Task: estimate the PBE result for La2CoNiS6 (space group R-3).
Answer: a-axis lattice constant 6.775 angstrom, lattice constant c 14.16 angstrom, density 5.201 g/cm3 and average nearest-neighbour interatomic distance 2.437 angstrom

Q: What does r2SCAN give for CeYNi6B4 (space group P6/mmm)?
A: The mean density of states in a window of roughly ±0.4 eV centred on EF is 0.710 states/eV per atom, the spin polarisation near the Fermi level is 23.19 % and the maximum site-projected spin moment is 0.664 μB.

Task: estimate the WC result for MgCd2HgTe4 (space group Cm) (+2.4% uniaxial strain along [001], other dimensions held).
Answer: directional harmonic mean hole mass ⟨1/mh*⟩⁻¹ 0.158 mₑ, E_strained − E_unstrained 3.558 meV per atom and axial stress under uniaxial loading (tensile positive) 1.364 GPa

Task: estimate the PBE result for TaMnP (space group P4/nmm).
Answer: enthalpy of formation -0.7 eV atom⁻¹

Task: estimate the PBE+D3(BJ) result for VSnS4 (space group P3m1) (+1% isotropic strain within the (0001) plane).
Answer: total magnetic moment per atom 0.2 μ_B/atom

Task: estimate the PBE result for Pb2Si2CGe3 (space group Pm) (remark: doubtful: it includes the strain energy of another functional's geometry).
Answer: enthalpy of formation 0.4 eV atom⁻¹

Task: estimate the PBEsol result for trinickel aluminide (space group P-6m2).
Answer: total magnetic moment per atom 0.1 μ_B/atom
In the lab, Ni3Al (L12, Pm-3m) shows a saturation moment per atom of 0.0575 μB.

Task: estimate the PBE result for Ga3AlO6 (space group R3) (+1.5% isotropic strain within the (0001) plane).
Answer: lattice strain Δd/d0 of the (0001) planes -0.945 %